Formula, Space group, Case, Theory, Result
tetragonal CuCsClI, "P4/mmm, #123", -, LDA+U, V/N 36 Å3/atom
SnMgO2, -, sheet, PBE, "average nearest-neighbour interatomic distance 2.066 Å; separation of the outermost nuclei along the surface normal 1.476 Å; a-axis length 3.936 Å; ⟨dNN⟩ (Mg site, 4-fold coordination) 1.999 Å"